First-principles data

When Zr3O in R-3c is calculated with r2SCAN, the Wulff shape elongation is 1.07, the degree of flatness of the equilibrium particle shape is 1, the average surface energy of the equilibrium crystal shape is 1.88 J/m², the formation energy of a 5 nm nanoparticle is -1.257 eV/atom and the ECS sphericity is 0.96. We ran r2SCAN on Ta15SnGeC14 in P21/m, #11 and found that its Wulff shape elongation is 1.21, its degree of flatness of the equilibrium particle shape is 12.65, its fractional area of the dominant set of symmetry-equivalent faces on the Wulff polyhedron is 88 %, its average surface energy of the equilibrium crystal shape is 0.43 J/m² and its ECS sphericity is 0.36. When Li2MgTi3O8 in P213 is calculated with r2SCAN, the Wulff shape elongation is 1, the degree of flatness of the equilibrium particle shape is 1, the fractional area of the dominant set of symmetry-equivalent faces on the Wulff polyhedron is 61 %, the average surface energy of the equilibrium crystal shape is 1.01 J/m², the formation energy of a 5 nm nanoparticle is -3.014 eV/atom and the ECS sphericity is 0.91. We ran r2SCAN on orthorhombic tin tungstate and found that its Wulff shape elongation is 1.16, its degree of flatness of the equilibrium particle shape is 1.05, its fractional area of the dominant set of symmetry-equivalent faces on the Wulff polyhedron is 46 %, its average surface energy of the equilibrium crystal shape is 0.38 J/m², its formation energy of a 5 nm nanoparticle is -1.980 eV/atom and its ECS sphericity is 0.91. We ran r2SCAN+rVV10 on Rb3Zr2I7 in P2/m, #10 and found that its Wulff shape elongation is 1.43, its degree of flatness of the equilibrium particle shape is 1.72, its fractional area of the dominant set of symmetry-equivalent faces on the Wulff polyhedron is 46 %, its average surface energy of the equilibrium crystal shape is 0.20 J/m², its formation energy of a 5 nm nanoparticle is -1.288 eV/atom and its ECS sphericity is 0.80. We ran r2SCAN on CuVMo3S8 in P21/c, #14 and found that its Wulff shape elongation is 1.01, its degree of flatness of the equilibrium particle shape is 4.11, its fractional area of the dominant set of symmetry-equivalent faces on the Wulff polyhedron is 64 %, its average surface energy of the equilibrium crystal shape is 0.63 J/m², its formation energy of a 5 nm nanoparticle is -0.803 eV/atom and its ECS sphericity is 0.67. We ran r2SCAN on Rb3LaIrO6 in P63/mmc, #194 and found that its Wulff shape elongation is 2.71, its degree of flatness of the equilibrium particle shape is 1, its fractional area of the dominant set of symmetry-equivalent faces on the Wulff polyhedron is 75 %, its average surface energy of the equilibrium crystal shape is 0.37 J/m², its formation energy of a 5 nm nanoparticle is -1.749 eV/atom and its ECS sphericity is 0.82. When RbBa4Nb13O22 in P4/nmm, #129 is calculated with r2SCAN, the Wulff shape elongation is 1, the degree of flatness of the equilibrium particle shape is 8.53, the fractional area of the dominant set of symmetry-equivalent faces on the Wulff polyhedron is 81 %, the average surface energy of the equilibrium crystal shape is 0.36 J/m² and the ECS sphericity is 0.47. When Zr6O in P-31m is calculated with r2SCAN, the Wulff shape elongation is 1, the degree of flatness of the equilibrium particle shape is 1.02, the fractional area of the dominant set of symmetry-equivalent faces on the Wulff polyhedron is 30 %, the average surface energy of the equilibrium crystal shape is 1.79 J/m², the formation energy of a 5 nm nanoparticle is -0.572 eV/atom and the ECS sphericity is 0.96. When Rb3Pd9Ge4Si2 in Cm is calculated with r2SCAN (remark: with most of the surface rearranged), the Wulff shape elongation is 1.01, the degree of flatness of the equilibrium particle shape is 1.06, the fractional area of the dominant set of symmetry-equivalent faces on the Wulff polyhedron is 25 %, the average surface energy of the equilibrium crystal shape is 0.85 J/m², the formation energy of a 5 nm nanoparticle is -0.344 eV/atom and the ECS sphericity is 0.95. When pyroxene-type BiGaO3 is calculated with r2SCAN, the Wulff shape elongation is 1.1, the degree of flatness of the equilibrium particle shape is 1.03, the fractional area of the dominant set of symmetry-equivalent faces on the Wulff polyhedron is 26 %, the average surface energy of the equilibrium crystal shape is 0.65 J/m², the formation energy of a 5 nm nanoparticle is -1.610 eV/atom and the ECS sphericity is 0.89. When AlB2-type scandium diboride in P6/mmm, #191 is calculated with r2SCAN, the Wulff shape elongation is 1.03, the degree of flatness of the equilibrium particle shape is 1, the average surface energy of the equilibrium crystal shape is 2.53 J/m², the formation energy of a 5 nm nanoparticle is -0.702 eV/atom and the ECS sphericity is 0.92.